Calculated properties

1. CaIn2P2 (P63/mmc, No. 194): DFT (r2SCAN) enthalpy of formation -0.78 eV per atom
2. Th2SnSe5 (Amm2, No. 38): r2SCAN+rVV10 enthalpy of formation -1.49 eV per atom